Compound	Space group	Theory	Remark	Result
monoclinic ScInGaAlO6	Cm	MACE-MPA-0 (machine-learned potential)	doubtful: the cell and its end members may not have kept one structure	ScGa2AlO6–ScIn2AlO6 mixing energy (Cm endmembers as reference) 35.79 meV atom⁻¹
hexagonal CaFCl	P63/mmc	revPBE	doubtful: it includes the strain energy of another functional's geometry	formation energy from the elements -2.98 eV per atom